Simulation summary

| crystal | system | method | remark | result |
|---|---|---|---|---|
| an adlayer of CH3C on Al-terminated NiAl(100) | 1.0 nm² cell | RPBE//rev-vdW-DF2 | not checked against measurements | average formation energy per adsorbate at a coverage of 7.0 nm⁻², relative to gas-phase CH4 and H2 2.72 eV; average formation energy per adsorbate at a coverage of 8.0 nm⁻², relative to gas-phase CH4 and H2 2.82 eV |
| adlayer of acac on Al/Cu-terminated η2-CuAl(001) (axes b < c < a) | 1.48 nm² cell, acac: acetylacetonate | r²SCAN+rVV10//rev-vdW-DF2 | not checked against measurements; may be far too high, as forms that rebuild the surface were set aside | adlayer energy of formation normalized per adsorbate, 4.7 adsorbates per nm², reference gases CH4, H2O and H2 4.70 eV |
| C2H5 adlayer on Al-terminated D0_23 ZrAl3(110) | slab cell with a surface area of 1.47 nm² | r²SCAN+rVV10//rev-vdW-DF2 | not checked against measurements | average formation energy per adsorbate at a coverage of 0.7 nm⁻², relative to gas-phase CH4 and H2 1.09 eV; average formation energy per adsorbate at a coverage of 2.0 nm⁻², relative to gas-phase CH4 and H2 1.05 eV; average formation energy per adsorbate at a coverage of 4.1 nm⁻², relative to gas-phase CH4 and H2 1.13 eV; average formation energy per adsorbate at a coverage of 4.8 nm⁻², relative to gas-phase CH4 and H2 1.14 eV; average formation energy per adsorbate at a coverage of 5.4 nm⁻², relative to gas-phase CH4 and H2 1.21 eV; average formation energy per adsorbate at a coverage of 6.1 nm⁻², relative to gas-phase CH4 and H2 1.26 eV |